| crystal | space group | system | method | remark | surface formation energy [J/m²] |
|---|---|---|---|---|---|
| TiGeO4 | I-4m2 | (100) surface, 5.6 Å film | r²SCAN | - | 0.85 |
| indium sesquitelluride(0001) slab | R-3c | 13.3-Å-thick slab | r2SCAN+D3(BJ) | doubtful: it includes the strain energy of another functional's geometry | 0.17 |